Calculated properties

Al(NMe2)3 adsorbed on fluorinated α-Al2O3(0001), with 15.3 bridging F per nm², associative (non-dissociative) adsorption at 0.73 nm⁻² by ωB97M-V//r2SCAN+rVV10 (remark: not checked against measurements; counts from the monomer, though the vapour can be largely dimers) -> adsorption energy (negative if bound) -0.69 eV
gas-phase reaction SiH3(NiPr2) → SiH2(NiPr2) + H by a collision-limit estimate on CCSD(T)//PBE0-D3(BJ) (remark: not checked against measurements) -> log10 of an upper bound on the high-pressure rate constant in s⁻¹ (200 °C) -24.4, log10 of an upper bound on the high-pressure rate constant in s⁻¹ (300 °C) -17.2, log10 of an upper bound on the high-pressure rate constant in s⁻¹ (400 °C) -12.1
H interstitial in amorphous InGaZnO$_4$ (cooling rate 3 K/ps), defect charge -1, hydroxyl bridging Ga and In via its O, with bonds of 1.97 and 2.19 Å respectively, H to next O 2.08 Å by r2SCAN (remark: a learned potential made the glass; this method's wavenumbers just missed their lab check) -> harmonic O-H stretch wavenumber 3651 cm-1, O-H bond length 0.969 Å, Bader charge of H 0.58 e
Ge(100)-(2×1):H,OH in which every dimer carries one OH and one H and every OH sits on the same side of the row, etch step (*Ge)2(*GeH)Ge(OH) + HF(g) + H2O(g) → (*Ge)2(*GeH)GeF + H2O(g) + H2O(g) (HF replacing OH, with H2O as the proton's relay), at a site where one Ge atom starts bonded to O at 1.80, Ge at 2.44, Ge at 2.45, Ge at 2.51 Å, 1.28 nm² cell by HSE06-D3(BJ)//r2SCAN+rVV10 (remark: not checked against measurements) -> co-adsorption energy of both molecules before reaction (negative if bound) -1.32 eV, reaction energy (from the separated reactants to the separated products) -0.24 eV, reaction energy (from the separated reactants to the adsorbed products, before desorption) -1.06 eV, desorption energy of both gaseous products 0.83 eV
wurtzite GaN with 25% Dy on the cation sublattice, fully relaxed Ga$_{36}$Dy$_{12}$N$_{48}$ supercell, one special quasi-random structure by LDA (remark: not checked against measurements) -> lattice constant a 3.309 Å, lattice constant c 5.233 Å
intermetallic Al$_3$Y (P6$_3$/mmc, No. 194) by r2SCAN (remark: not checked against measurements) -> Schottky defect formation energy per formula unit (defects far apart) 6.63 eV, antisite pair formation energy (defects far apart) 4.61 eV, Al Frenkel pair formation energy (defects far apart) 4.96 eV, Y Frenkel pair formation energy (defects far apart) 7.10 eV
ferroelectric orthorhombic HfO$_2$, Mg on the Hf site by r2SCAN with HSE06 band edges (remark: the host's gap may be too narrow; the carriers probably lie mostly on the host's atoms) -> transition level above valence band (0/-2) 1.22 eV, transition level below conduction band (0/-2) 4.86 eV
antiparallel bilayer of WS2 on MoS2 midway between AbA BaB and AbA CbC stacking, registry given bottom first, anions in caps, strained to a shared lattice constant a, symmetric dual-gate FET doping, electronic T = 300 K, frozen ions by r2SCAN+rVV10 (remark: not checked against measurements) -> electronic free energy relative to AbA BaB stacking with 3×10¹³ electrons per cm² 19.90 meV per unit cell
intermetallic TiAl (P4/mmm, No. 123), O diffusing interstitially, highest saddle point along the three-dimensional migration path, O adjacent to 2 Al and 2 Ti by r2SCAN (remark: run without spin, though r2SCAN would give the crystal moments) -> Bader charge of O -1.61 e, Bader volume of O 11.4 Å³
H adatom on the Ru(0001) surface with an initial N areal density of 5.9 nm⁻², slab area 1.02 × 10⁻¹⁴ cm² per cell by rev-vdW-DF2 -> net Bader charge on the adsorbate -0.21 e, work function change on adsorption 0.00 eV, highest harmonic wavenumber of the adsorbate 1182 cm-1
clean Cu(111), HfCl4 adsorbed on a full inhibitor layer of acetic acid (bound by AcOH → C2H3O2* + ½ H2; 6.7 per nm²), lateral cell area 1.48 nm², under 10 Pa of gas by transition-state theory on optB88-vdW//r2SCAN+rVV10 (remark: not checked against measurements; the inhibitors move aside, over an unknown barrier; with estimated vibrations) -> log10 of the equilibrium fractional coverage by the intact molecule, ignoring reactions (250 °C) -3.8
gas-phase dissociation SiCl(NMe2)2 → SiCl(NMe2) + NMe2 by r2SCAN-D4//ωB97X-D3(BJ) (remark: not checked against measurements) -> bond dissociation energy at 0 K 1.97 eV
SiC (P63mc), single Shockley stacking fault (3,1) on (0001), 4H polytype, Zhdanov numbers counted towards the Si face, under 2% tensile biaxial strain in the plane by PBEsol on r2SCAN geometries -> step in an electron's potential energy across the fault (going towards the cation face) -0.004 eV
HCl-mediated Ge–O bond scission in the SiGe model cluster GeH$_2$(SiH$_3$)-OH in water, 3 extra explicit H2O, [preassociated etchant] = 1 M, associative mechanism by ωB97M-V/SMD//B3LYP-D4 (remark: this method missed its lab check; no saddle was found, so a constrained structure stands in for it; in ωB97M-V/SMD it lies below a neighboring minimum, so is no barrier from that side) -> Gibbs energy of the second transition state relative to the separated reactants (Ge-O breaks, 25 °C) -9.5 kJ/mol
rearranged form of bare C54-TiSi2(001), after adsorbing 15.3 Cl per nm², periodic surface cell, 1.57 nm² in area by r2SCAN+rVV10 (remark: a rebuilt layer, which a real surface needn't reach; from a provisional projection) -> mean Cl-Si ICOHP (added Cl bonded to 1 Si) -7.44 eV, mean Cl-Si bond order ICOBI (added Cl bonded to 1 Si) 0.91
the gas-phase reaction CH3NH2 → CH2NH + H2 by r2SCAN-D4//PBE0-D3(BJ) (remark: the same calculation in ωB97M-V missed its lab check on main-group barriers) -> activation enthalpy at 298 K (one step) 407.7 kJ/mol
Al(CH$_3$CH(CH$_2$)CH$_3$)3Cl* → Al(CH$_3$CH(CH$_2$)CH$_3$)2Cl* + CH$_3$CH(CH$_2$)CH$_3$* on the Al-terminated Al$_3$Ta(110) surface by optB88-vdW//rev-vdW-DF2 (remark: this method puts whole depositions too far uphill; a pose with a barely broken bond is lower) -> reaction energy (each species adsorbed separately) -0.34 eV
amorphous HfAl2O5, reaction Hf-O + HF → Hf-F + H-O of one molecule with one Hf-O bond, at one 2.12 Å bond picked for a low transition state, with the attacked Hf bonded to 6 O, and the leaving O to 2 Al and 1 Hf at angles of 100° and 106° to the bond by PBE0-D3(BJ) on r2SCAN+rVV10 geometries (remark: the same calculation in r2SCAN+rVV10 missed its lab check on reaction energies; a learned potential made the glass; the search is unsure in glasses with a metal; the molecule falls apart with no barrier; the attacked bond doesn't fully break) -> reaction energy (from the free gas and the empty glass, negative if favourable) -0.52 eV
intermetallic NbRh (Pmma, No. 51), crystal structure from r²SCAN, cell edges b, c, a in order of increasing length by r2SCAN + Boltzmann transport with a constant mean free path (remark: not checked against measurements) -> transverse orbital magnetoresistance Δρ/ρ (averaged over three axes, with field times mean free path at 100 T nm) 2.2 %, transverse orbital magnetoresistance Δρ/ρ (averaged over three axes, with field times mean free path at 1000 T nm) 46 %, longitudinal orbital magnetoresistance Δρ/ρ (averaged over three axes, with field times mean free path at 100 T nm) 0.61 %, longitudinal orbital magnetoresistance Δρ/ρ (averaged over three axes, with field times mean free path at 1000 T nm) 9.7 %
initially bare Si0.5Ge0.5(100), with buckled dimers (p(2×2)), after adsorbing 6.5 HCl per nm², periodic surface cell, 1.23 nm² in area by r2SCAN+rVV10 (remark: a rebuilt layer, which a real surface needn't reach; from a provisional projection; one random arrangement of the alloy) -> mean H-Si ICOHP (added H bonded to 1 Si) -6.14 eV, mean H-Si bond order ICOBI (added H bonded to 1 Si) 0.93
a free-standing (111) film of 5 cation layers cut from polar orthorhombic (Pca21) ZrO2, polar axis c, in-plane lattice relaxed, with areas as cut, with 1 × (OH⁻ added on the positive face and H⁺ added on the negative face) per 46 Å² cell by r2SCAN+rVV10 (remark: not checked against measurements; sensitive to the arrangement of H) -> vacuum level at the polarization's positive face minus that at its negative face -0.04 eV, change in ionisation energy from the bare film (from the bulk band edge, mean of both faces) -0.93 eV
the gas-phase protolysis GeH4 + HCOOH → GeH3OCHO + H2 by transition-state theory with Eckart tunneling on CCSD(T)//ωB97X-D3(BJ) (remark: the same calculation in ωB97M-V missed its lab check on rates; its basis overbinds saddles with such heavy atoms, so the barrier is probably too low) -> log10 of the rate constant in cm³ molecule⁻¹ s⁻¹ (100 °C, high-pressure limit) -36.0, log10 of the rate constant in cm³ molecule⁻¹ s⁻¹ (200 °C, high-pressure limit) -31.1, log10 of the rate constant in cm³ molecule⁻¹ s⁻¹ (300 °C, high-pressure limit) -27.9, log10 of the rate constant in cm³ molecule⁻¹ s⁻¹ (400 °C, high-pressure limit) -25.5
HCO adsorbed on CO-precovered Rh(111) with 9.9 CO per nm², slab area 1.01 × 10⁻¹⁴ cm² per cell by RPBE//rev-vdW-DF2 (remark: the same calculation in rev-vdW-DF2 missed its lab check on clean surfaces) -> formation energy (against CH4(g), H2O(g) and H2(g)) 2.70 eV
gas-phase dissociative electron attachment e⁻ + GaCl2(NMe3) → GaCl(NMe3)⁻ + Cl by PBE0-D3(BJ)//ωB97X-D3(BJ) (remark: not checked against measurements) -> thermochemical threshold energy at 0 K 2.70 eV
clean Cu$_2$O(111), ordered monolayer of the sulfonic acid C6H6O3S (R-SO3H → RSO3* + H*, R = phenyl, H* on a surface anion), packing density 3.23 molecules/nm², 1 per supercell by r2SCAN+rVV10 on rev-vdW-DF2 geometries (remark: this kind of calculation missed its lab check; such changes were mostly too negative; a non-stoichiometric surface may be more stable; includes a rearrangement of the surface) -> change in work function on coating (the step in the vacuum level, with no band bending) -1.02 eV
gas-phase dissociative ionization e⁻ + B(NMe2)2 → B(NMe2) + NMe2⁺ + 2 e⁻ by ωB97M-V//ωB97X-D3(BJ) (remark: not checked against measurements; a ground state's spin is unsure; the ion is taken intact, though it has a lower isomer) -> thermochemical threshold energy at 0 K 11.97 eV
third intermediate in the aqueous cleavage of the Si-N bond of Si(NH2)2F-NHSiH3 (a cluster model of silicon nitride) by F⁻, 4 further explicit waters, etchant at 1 mol/L, associative path; at this point: adduct by B3LYP-D4/C-PCM -> Si-N distance (bond to the leaving group) 1.850 Å, Si-O distance (new bond) 1.777 Å, angle between the new bond and the bond to the leaving group 174 degrees
a-SiO$_2$ with 4.1 OH/nm², etch step (*O)SiF3 + HF(g) + H2O(g) → *OH + H2O(g) + SiF4(g) (HF breaking the last Si-O back bond, with H2O as the proton's relay; once the site has reacted with 1 HF), initial Si site coordination: 3 F at 1.56/1.57/1.57 Å + 1 O at 1.59 Å, A$_{cell}$ = 1.45 nm² by r2SCAN+rVV10 (remark: not checked against measurements; one patch of a glass that a learned potential made; one site of one small amorphous model; the surface is metastable, as it has a lower form) -> co-adsorption energy of both molecules before reaction (negative if bound) -1.40 eV, reaction energy (from the separated reactants to the separated products) -0.12 eV, reaction energy (from the separated reactants to the adsorbed products, before desorption) -1.11 eV, desorption energy of both gaseous products 0.98 eV
B3 AlAs, Co on the Al site, lowest-energy structure taken separately for each charge by HSE06 (remark: not checked against measurements) -> change in formation energy at a hydrostatic volume change of -1.5% (charge 0) -11 meV, change in formation energy at a hydrostatic volume change of +1.5% (charge 0) 9 meV, change in formation energy at -2% biaxial strain in the (001) plane in the most favourable orientation (charge 0) -101 meV, change in formation energy at +2% biaxial strain in the (001) plane in the most favourable orientation (charge 0) -86 meV, change in formation energy at -1% strain under uniaxial stress along [110] in the most favourable orientation (charge 0) -54 meV, change in formation energy at +1% strain under uniaxial stress along [110] in the most favourable orientation (charge 0) -19 meV
gaseous Ta(NEtMe), name: (ethylmethylamido)tantalum by r2SCAN-D4//ωB97X-D3(BJ) (remark: not checked against measurements; a ground state's spin is unsure) -> adiabatic ionization energy (the cation is rearranged) 6.25 eV
gaseous BBr3(py)⁻, doublet, anion of: tribromo(pyridine)boron by ωB97X-D3(BJ) -> shortest B-Br distance (center to ligand) 2.019 Å, longest B-Br distance (center to ligand) 2.051 Å, B-N distance 1.505 Å, smallest Br-B-Br angle 107 degrees, largest Br-B-Br angle 108 degrees, smallest Br-B-N angle 110 degrees
Y/F co-substituted rutile TiO$_2$ (2 Ti-site Y and 2 O-site F per 8 f.u.), most stable of the configurations tested, unstressed, P1 space group by PBEsol (remark: not checked against measurements; the rutile cell is partly reconstructed) -> lowest zone-center optical phonon (24-atom cell, no LO-TO splitting) 110 cm-1, highest zone-center optical phonon (24-atom cell, no LO-TO splitting) 813 cm-1